Computed values

| Compound | Symmetry | Case | Functional | Remark | Result |
|---|---|---|---|---|---|
| W (wolfram) | #229 | [010] step on the (100) surface, vicinal model: unreconstructed (501), single-height steps, terrace width = 7.9 Å | LDA on rescaled PBEsol geometries | the same calculation in r2SCAN+rVV10 missed its lab check; the unreconstructed terrace may be unstable against steps | formation energy per step-edge period -55 meV; step energy per unit length -17.5 meV/Å |
| Pt (platinum) | #225 | densely packed, square-faceted A step on the (111) facet, vicinal model: unreconstructed (335), single-height steps, terrace width = 8.8 Å | r²SCAN+rVV10 on rescaled PBEsol geometries | this method missed its lab check; run without spin, though a magnetic state lies lower | formation energy per step-edge period 364 meV; step energy per unit length 131.0 meV/Å |
| Rh (metallic rhodium) | #225 | [001] step on the (110) surface, vicinal model: unreconstructed (210), single-height steps, terrace width = 4.0 Å | RPBE on rescaled PBEsol geometries | the same calculation in r2SCAN+rVV10 missed its lab check | formation energy per step-edge period 252 meV; step energy per unit length 65.6 meV/Å |
| Ir | Fm-3m | step along [001] on the (110) surface, unreconstructed, one layer high, from the vicinal (320) surface with terraces 6.8 Å wide | LDA on rescaled PBEsol geometries | the same calculation in r2SCAN+rVV10 missed its lab check | formation energy per step-edge period 329 meV; step energy per unit length 85.9 meV/Å |
| Ni (nickel) | #225 | loosely packed step along the [11-2] direction on the (111) facet, vicinal model: unreconstructed (465), single-height steps, terrace width = 12.2 Å | RPBE on rescaled PBEsol geometries | the same calculation in r2SCAN+rVV10 missed its lab check | formation energy per step-edge period 686 meV; step energy per unit length 157.7 meV/Å |
| WSi2 (tungsten silicide) | - | [1-11] step on the (110) surface, unreconstructed single-height step, C11b lattice, vicinal (4 3 -1) slab with 13.7 Å terraces, edge termination ranked second in PBEsol energy at midway μ, least coordinated atom Si (5 neighbours), off-stoichiometric with 1 extra Si atom per period | RPBE on rescaled PBEsol geometries | the same calculation in r2SCAN+rVV10 missed its lab check | step energy per repeat unit at the midpoint of the pure-element chemical potential limits 425 meV; ledge energy per unit length at the centre of the chemical potential window set by the pure elements 93.1 meV/Å; formation energy per step period at the chemical potential of elemental tungsten 656 meV; formation energy per step period at the chemical potential of elemental silicon 194 meV |